Simulation summary

crystal  system  functional  bond angle Si-O-Si [degrees]
beta-Si$_{3}$N$_{4}$  O–P defect pair (ON–PSi), charge -2, C1 symmetry, atom: the defect's O, with 2 Si as neighbours  r2SCAN  132